Within r2SCAN, C incorporated on the N sublattice (site 1 of 5) in monoclinic AlGa7N5P3 [Pm, no. 6] (1 in 10) is found to have a substitution energy of 1.98 eV.
Neutral Ta on the W site in orthorhombic tantalum tungsten sulfide TaWS4 [Pmmn, no. 59] (24-atom cell) was studied in r2SCAN+SOC, where its electronic DOS in a window of about ±0.4 eV centered on the Fermi energy equals 0.431 states/eV per atom.
Within MS0, tetragonal barium gold antimonide Ba2Au5Sb3 [P-4m2, no. 115] (remark: doubtful: it includes the strain energy of another functional's geometry) is found to have a formation enthalpy of -0.52 eV/atom.
Within BLYP, a (0001)-oriented surface of hexagonal Mg-Pd-Al compound Mg2PdAl [P63/mmc, no. 194] (12.9 Å film) (remark: doubtful) is found to have an electronic DOS in a window of about ±0.2 eV centered on the Fermi energy of 0.353 states/eV per atom.
LaTeO4F [C2/m] was studied in PBEsol, where its incompressibility equals 44 GPa.
The (110) surface of YTaN2O [Pmc21] (6.3 Å film) was studied in r2SCAN+D3(BJ), where its electron affinity equals 3.76 eV.
A (010)-oriented surface of orthorhombic manganese cobalt silicide Mn2Co3Si [Cmmm, no. 65] (17.9 Å film) was studied in PBEsol, where its total magnetic moment per atom equals 1.46 Bohr magnetons per atom.
Pt incorporated on the Nb sublattice (12-fold site) in tetragonal niobium selenide Nb5Se4 [I4/m, no. 87] (10% Pt) was studied in r2SCAN+D3(BJ)-ATM, where its electronic DOS in a window of about ±0.4 eV centered on the Fermi energy equals 0.491 states/eV per atom.
A (100)-oriented surface of tetragonal Co-Pt-Cu compound CoPtCu2 [I-4m2, no. 119] (7.4 Å film) was studied in r2SCAN, where its maximum atom-resolved spin moment equals 2.151 Bohr magnetons.
tetragonal Sc-Pd-Ag compound Sc3PdAg2 [P4/mmm, no. 123] was studied in vdW-DF-C09 (remark: doubtful: it includes the strain energy of another functional's geometry), where its formation enthalpy equals -0.52 eV/atom.
Within WC, P incorporated on the Si sublattice (site 1 of 9) in monoclinic ordered Sn0.0625Ge0.375Si0.5625 [Pm, no. 6] (1 in 18) is found to have a theoretical HOMO-LUMO gap of 0.000 eV.
Sc incorporated on the Al sublattice (site 3 of 4) in monoclinic ordered Ga0.375Al0.625N [Pm, no. 6] (1 in 10) was studied in HSEsol, where its theoretical largest gap near EF equals 4.514 eV and its theoretical HOMO-LUMO gap equals 4.514 eV.
F substituting for O (site 4 of 4) in CaCuW2O8 [P-1] (1 in 32) was studied in PBEsol, where its substitution energy equals -1.42 eV.
Within r2SCAN, Bi incorporated on the Gd sublattice in M-type GdO4Ta (1 in 4) is found to have a cell spin magnetic moment of 21 Bohr magnetons and a maximum atom-resolved spin moment of 6.753 Bohr magnetons.
Neutral Br on the Au site in orthorhombic cesium gold bromide Cs4AuBr3 [Cmmm, no. 65] (32-atom cell, from the pure elements) was studied in r2SCAN+D3(BJ), where its energy of formation equals -3.89 eV.
Within SevenNet-0 (machine-learned potential), Cd incorporated on the Al sublattice in 211 MAX phase AlCTa2 (1 in 8) is found to have a substitution energy of 1.06 eV.